First-principles data

Task: estimate the r2SCAN+rVV10 with HSE06 band edges result for nitrogen replacing arsenic in cubic ordered In0.75Al0.25As (P-43m, No. 215) (ordered phase of the alloy).
Answer: single stable charge state of the dopant 0.00 e

Q: What does HSE06 give for the palladium interstitial in 2H-tungsten disulphide (P6_3/mmc, No. 194) (remark: a lower state may be missing; a further charge may be stable; this method missed its lab check)?
A: The single stable charge state of the dopant is 0.00 e.